1. non-crystalline In-Ga oxide of metal composition In:Ga = 1:1, O atom (bonded to 1 In and 2 Ga at 1.91 to 2.15 Å), defect-free, quenched sample 2: r²SCAN with semicore states (remark: such values missed their lab check; a learned potential made the glass) ¹⁷O quadrupole coupling constant (C_Q) 5.86 MHz
2. low-density amorphous structure of InGaZnO₄ at 5.24 grams per cubic centimetre, O atom (bonded to 1 In and 2 Ga; 3.87 Å from the defect) at an O vacancy holding two H (charge +2; as one H on metal and a hydroxyl; the missing O was bonded to 2 In and 2 Zn; nearest metals Zn at 1.9 Å, Zn at 2.0 Å, In at 2.3 Å, In at 2.7 Å and Ga at 3.5 Å): DFT (r2SCAN) (remark: such values missed their lab check; a learned potential made the glass) ¹⁷O quadrupole coupling constant (C_Q) 4.29 MHz, electric field gradient asymmetry parameter 0.56
3. amorphous In-Ga-Zn oxide (In:Ga:Zn = 2:1:3), O atom (bonded to 2 In, 1 Ga and 1 Zn; 3.52 Å from the defect) at interstitial H (charge +1; as a hydroxyl; nearest metals Zn at 2.5 Å, Zn at 2.5 Å, In at 2.7 Å, Zn at 2.7 Å and In at 3.0 Å): LAK on r²SCAN geometries (remark: such values missed their lab check; a learned potential made the glass) ¹⁷O quadrupole coupling constant (C_Q) 2.51 MHz
4. Ga₂O₃ in the amorphous state, O atom (bonded to 3 Ga; to 2 Ga without the defect; 2.49 Å from the defect) at interstitial H (charge -1; as H on metal; nearest metals Ga at 1.6 Å, Ga at 2.3 Å, Ga at 2.6 Å, Ga at 2.7 Å and Ga at 3.1 Å): LAK on r²SCAN geometries (remark: such values missed their lab check; a learned potential made the glass; usually not the lowest form at this charge; includes a lasting rearrangement of the glass; the sign means little, as η is near 1) ¹⁷O quadrupole coupling constant (C_Q) 5.00 MHz